Computed values

We ran DFT (r2SCAN) on polar orthorhombic (Pca21) Hf₀.₅Zr₀.₅O₂ with Al on 3.12% of the cation sites and H on 1.56% of the anion sites (zero external stress, single Zr₁₆Hf₁₅AlO₆₃H SQS cell, concerted ferroelectric switching via tetragonal geometry) (remark: not checked against measurements) and found that its barrier height for polarization switching is 50.1 meV per formula unit, its energy offset of the reversed-polarization state from the starting state, without dopant migration is 14.3 meV per formula unit and its P_s along c (ΔP/2) is 49.6 μC cm⁻².

When an Al atom (bonded to 3 Cl, and to O of the surface) of intact adsorbed AlCl3 on pristine anatase TiO₂(101) (coverage 0.86 × 10¹⁴ cm⁻²) is calculated with HSE06 ΔSCF on r2SCAN+rVV10 geometries (remark: not checked against measurements), the E_B(Al 2p3/2) − E_B(Al 2p3/2 of Al bonded to 3 Cl in gas-phase AlCl₃) is -2.44 eV.

We ran CCSD(T)//ωB97X-D3(BJ) on the gas-phase dissociative ionization e⁻ + MgCpCl → MgCp⁺ + Cl + 2 e⁻ (remark: not checked against measurements) and found that its thermochemical threshold E_th(0 K) is 11.45 eV.

We ran ωB97M-V/C-PCM//B3LYP-D4 on the aqueous cleavage of the Ge-Si bond of GeH(OH)2-SiH3 (a cluster model of SiGe) by HF with H3O⁺ (3 further explicit waters, etchant at 1 mol/L, its parts already together, associative path) (remark: this method missed its lab check) and found that its relative Gibbs energy of the pre-reactive complex (25 °C, separated reactants as zero) is 7.1 kJ/mol, its ΔG(separated reactants → TS1) for Ge-F formation with 2 H transfers at 25 °C is 25.7 kJ/mol, its G(adduct intermediate) − G(separated reactants) at 25 °C is -8.6 kJ/mol, its ΔG‡ of TS2 (Ge–Si scission with 4 H transfers, 25 °C) measured from the separated reactants is 188.1 kJ/mol and its free energy of the product complex with respect to the isolated reactants at 25 °C is -12.6 kJ/mol.

We ran hybrid DFT (HSE06) on the Cu(Zn) defect in Se1 Zn1 (M_tot = 1 μ_B at q = 0, M_tot = 0 μ_B at q = -1) (remark: from an extrapolated curve; such barriers missed their lab check, and real ones can be far lower) and found that its classical activation energy for hole capture at charge -1, from the CC diagram is 0.31 eV.

We ran LAK on r2SCAN geometries on GaP (F-43m) with 6.25% of the P atoms replaced by C (1.5×10²¹ cm⁻³) (periodic neutral impurities, r2SCAN lattice of the undoped host, spin-orbit coupling neglected) (remark: the same calculation in HSE06 missed its lab check) and found that its computed host band gap change from the same number of free holes alone (jellium countercharge, no dopant atoms) is 0.042 eV, its m*_opt (undoped host + jellium, same hole concentration) is 0.514 m0 and its unscreened plasma energy E_p of the host crystal with the same hole density compensated by jellium instead of dopant ions is 2.03 eV.

When antipolar o-ZrO₂ (Pbca) with 6.25% Ga cation substitution compensated by 1.56% vacancies on the O sublattice (in-plane lattice fixed to the polar phase's (111) plane at +1% biaxial strain, most stable orientation of this phase, one Zr₃₀Ga₂O₆₃ special quasirandom structure) is calculated with HSE06 on r2SCAN+rVV10 geometries (remark: not checked against measurements), the top of the occupied states relative to that of the polar orthorhombic Pca2_1 film, anion-aligned is -0.05 eV and the ΔE_C relative to the polar Pca21 film (aligned at the anions) is 0.13 eV.

When SiH₄ adsorbate on Co/Si-terminated CoSi(100) with a preadsorbed iPr-dad density of 0.6 nm⁻² (1.56 nm² cell, iPr-dad: 1,4-diisopropyl-1,4-diazabutadiene) is calculated with RPBE//rev-vdW-DF2 (remark: the same calculation in rev-vdW-DF2 missed its lab check on clean surfaces; an adsorbed state may be short-lived), the adsorbate binding energy (negative = attractive) is -0.59 eV.

When the bimolecular gas-phase exchange SiHCl(CH₃)₂ + SiH₄ → SiH₂ClCH₃ + SiH₃CH₃ is calculated with PBE0-D3(BJ)//ωB97X-D3(BJ) (remark: not checked against measurements), the enthalpy of reaction at 298 K is 11.5 kJ/mol.

When a freestanding (010) thin film (t = 0.74 nm) of Ni2 Si1 in #62 (4-atomic-layer-thick film) is calculated with RPBE on rescaled r2SCAN geometries (remark: this method missed its lab check on elements' work functions), the WF is 4.78 eV.

When Zr_Ti-doped TiO₂ anatase (I41/amd) at 1.56% Ti-site occupancy (4.6×10^20 cm^-3) (periodic neutral impurities, r2SCAN lattice of the undoped host, spin-orbit coupling neglected) is calculated with DFT (r2SCAN) (remark: not checked against measurements), the dopant scattering strength for electrons 0.12 eV from the band edge at scattering vector 0.66 Å⁻¹, as rms matrix element times cell volume is 36 eV Å³.

When an ordered monolayer of the alkene C10H20 (C-H* + R-CH=CH2 → C-CH2CH2R*, R = octyl) on fully H-terminated diamond (111), i.e. one H atop each top-layer C (grafting density 3.65 molecules/nm², 1 per simulation cell) is calculated with rev-vdW-DF2 (remark: this kind of calculation missed its lab check; such tilts were far too large), the chain tilt angle from the surface normal is 51 deg.